Simulation summary

1. Pd5TlP in P4/mmm: r²SCAN ρ_calc 11.48 g/cc, energy relative to the most stable decomposition products -39 meV per atom, E_coh per atom 4.16 eV/atom, N(EF) 0.15 per eV per atom
2. barium zinc orthosilicate in P6_3, No. 173: r²SCAN ρ_calc 4.67 g/cc, energy relative to the most stable decomposition products 15 meV per atom, E_coh per atom 5.58 eV/atom
3. ullmannite-type NiSbSe: r2SCAN+rVV10 ρ_calc 7.69 g/cc, energy relative to the most stable decomposition products -28 meV per atom, E_coh per atom 3.80 eV/atom, N(EF) 0.45 per eV per atom
4. Li3AgRe4O8F16 in Pmm2: r2SCAN+rVV10 ρ_calc 5.23 g/cc, energy relative to the most stable decomposition products 24 meV per atom, E_coh per atom 4.66 eV/atom
5. iron diantimonide in Pnnm, No. 58: r²SCAN ρ_calc 7.87 g/cc, energy relative to the most stable decomposition products 74 meV per atom, E_coh per atom 3.18 eV/atom, N(EF) 0.17 per eV per atom [observed: density = 8.154 g/cm³ (loellingite, 298 K)]
6. CuIrO2 in R-3m, No. 166: r²SCAN ρ_calc 9.78 g/cc, E_coh per atom 4.74 eV/atom
7. β-uranium disilicide: PBE ρ_calc 9.04 g/cc, energy relative to the most stable decomposition products 40 meV per atom, E_coh per atom 5.46 eV/atom, N(EF) 1.74 per eV per atom [observed: density = 9.3 g/cm³ (β, C32 type, from lattice constants)]
8. La2GeCl2 in P-3m1, No. 164: r2SCAN+rVV10 ρ_calc 4.86 g/cc, E_coh per atom 5.04 eV/atom